Simulation summary

Compound; Space group; Functional; Width of hyperbolic range [eV]; Mean interband ε2 from 800 to 2500 nm
HfAu4Al2; R-3m; r²SCAN; 0.00; 44
AuNb₂S₆; C2/m, #12; r²SCAN+rVV10; 0.20; 9.8
LaGa₂Ge; P4/mmm, #123; r²SCAN; 0.00; 48
Ca₃Zn₃Al₈; Immm, #71; r²SCAN; 0.00; 45